First-principles data

Task: estimate the r2SCAN+rVV10//rev-vdW-DF2 result for surface decomposition of SiF2I* to SiFI* + F* on the Si termination of CoSi2(111) (remark: not checked against measurements).
Answer: ΔE_rxn (species adsorbed separately) 0.31 eV

Q: What does RPBE//rev-vdW-DF2 give for Me-amd loss from adsorbed Al(Me-amd)(C2H5), giving Al(C2H5)* + Me-amd*, on Al/Sc-terminated Al3Sc(111) (Me-amd: N,N'-dimethylacetamidinate) (remark: DFT didn't follow the whole path)?
A: The forward activation barrier from the adsorbed reactant is 0.45 eV.

Q: What does r2SCAN meta-GGA give for an O atom (bonded to 3 In; 3.01 Å from the defect) at interstitial H (charge +1; as a hydroxyl; nearest metals In at 2.5 Å, In at 2.6 Å, In at 2.8 Å, In at 2.9 Å and In at 2.9 Å) in In-Ga-O in the amorphous phase (In:Ga at. ratio 3:1) (remark: such values missed their lab check; a learned potential made the glass)?
A: The ¹⁷O quadrupole coupling constant (C_Q) is 5.19 MHz and the quadrupolar asymmetry is 0.21.

Q: What does rev-vdW-DF2 give for an ordered monolayer of the carboxylic acid C13H26O2 (R-COOH → RCOO* + ½ H2, R = dodecyl) on clean Cu(100) single-crystal surface (4.51 molecules per nm², 2 per cell)?
A: The number of gauche defects in the tails is 0 per cell, the ⟨N_bonds⟩ (molecule–surface) is 2.5 per molecule and the bond length ⟨r(O_mol–Cu_surf)⟩ is 2.03 Å.

Q: What does r2SCAN ΔSCF on r2SCAN+rVV10 geometries give for an N atom (bonded to 2 C and Zr) of intact adsorbed Zr(NMe2)4 on uncovered (110) face of molybdenum (coverage 0.89 per nm²) (remark: not checked against measurements; the hole is probably overscreened in this small cell; a charge-transfer final state, so the main line may lie higher)?
A: The N 1s XPS chemical shift vs. N bonded to 2 C and Zr in gas-phase Zr[N(CH3)2]4 (adsorbate-free surface work function added) is 0.02 eV and the final-state (screening) part of the N 1s shift (relative to N bonded to 2 C and Zr in gaseous Zr(NMe2)4, after adding the adsorbate-free surface's work function) is -1.61 eV.

Task: estimate the HSE06 ΔSCF on r2SCAN+rVV10 geometries result for a C atom (in C5H8InO3; bonded to O and 2 C; one of 2 alike) of the adsorbed product of the step O-In(acac)2* + H2O → O-In(OH)(acac)* + Hacac (earlier: In(acac)3 binds at O-H and loses acac as Hacac) on am-InGaZnO4 with a surface OH concentration of 6.9 per nm² (coverage 0.86 per nm²) (remark: not checked against measurements; one small patch, and a learned potential made the glass; the surface is metastable, as it has a lower form; the product may have lower forms).
Answer: core-level C 1s binding-energy shift (relative to C bonded to O and 2 C in gaseous In(acac)3) -0.43 eV

Q: What does transition-state theory on r2SCAN+rVV10 give for (2,4-dimethylpentadienyl)(ethylcyclopentadienyl)ruthenium adsorbed on a full inhibitor layer of bis(dimethylamino)dimethylsilane (bound by SiMe2(NMe2)2 → SiC6H17N2* + ½ H2; 1.9 per nm²) on clean (0001) facet of Ru (1.57 nm² cell, gas at 10 Pa) (remark: not checked against measurements; with estimated vibrations)?
A: The log10 of the fractional coverage of physisorbed or chemisorbed intact molecules in equilibrium with the gas at 250 °C, not counting reactions is -8.0.

Task: estimate the rev-vdW-DF2 result for the reaction Mo((CH3)3CN)2(N(CH3)2)2* → Mo((CH3)3CN)2(N(CH3)2)* + N(CH3)2* on Si-terminated tetragonal MoSi2(112) precovered with 15.7 Si per nm² (1.65 nm² cell) (remark: this method missed its lab check on clean surfaces' barriers; the surface itself rearranges; the layer rearranges into a lower form than its reference; the search may have missed a lower arrangement of the layer; the layer is metastable).
Answer: forward activation barrier from the adsorbed reactant 0.28 eV and transition-state energy relative to the gas-phase reactant -2.49 eV

Q: What does harmonic transition-state theory on rev-vdW-DF2 give for the reaction Rh(acac)3* → Rh(acac)2* + acac* on Rh(111) precovered with 3.8 NH per nm² (1.57 nm² cell, acac: acetylacetonate) (remark: this method missed its lab check on clean surfaces' barriers; only an estimate, as no saddle converged; may be too fast, as any rise to the separated fragments isn't counted)?
A: The log10 of the rate constant of the forward reaction in s⁻¹ at 200 °C is 0.3, the log10 of the rate constant of the forward reaction in s⁻¹ at 300 °C is 2.6 and the log10 of the rate constant of the forward reaction in s⁻¹ at 400 °C is 4.2.

Task: estimate the RPBE//r2SCAN+rVV10 result for the reaction Ir(HCOO)2* → Ir(HCOO)2(g) at the added Ir atom (originally bonded to 3 Ir) on Ir(111) with one atom added on the surface (1.59 nm² cell) (remark: not checked against measurements).
Answer: desorption energy (E_des) of the etch product 2.88 eV

Task: estimate the r2SCAN-D4//ωB97X-D3(BJ) result for IrCl3⁻ formation from gaseous IrCl3(NH2) by electron-induced dipolar dissociation with loss of NH2⁺ (remark: not checked against measurements; a ground state's spin is unsure).
Answer: 0 K thermochemical limit for the reaction 10.66 eV

Task: estimate the transition-state theory on rev-vdW-DF2//r2SCAN+rVV10 result for the reaction Hf(NMe2)4 → HfC8H24N4(H)* (in which the surface's O-H bond parts, with what it took from the surface in brackets; Hf(NMe2)4 = tetrakis(dimethylamido)hafnium) at a full inhibitor layer of hexanethiol (bound by HexSH + OH* → C6H13S* + H2O; 4.2 per nm²), less one molecule per cell, on amorphous HfO2 film surface with an areal OH density of 6.7/nm² (1.19 nm² cell, gas at 10 Pa) (remark: not checked against measurements; from a constrained structure, not a true saddle; one patch of a glass that a learned potential made; the reference layer relaxed to a lower form; the top may be a constrained point on the way into the layer; with estimated vibrations).
Answer: Arrhenius activation energy of the surface reaction starting from the adsorbed state at 250 °C 0.43 eV, common logarithm of the forward reaction rate coefficient (per second, from the adsorbed state) at 250 °C 7.9, log10 of the back-reaction rate constant in s⁻¹ at 250 °C 12.7 and log10(forward TOF / s⁻¹) at 250 °C, without the back reaction -2.2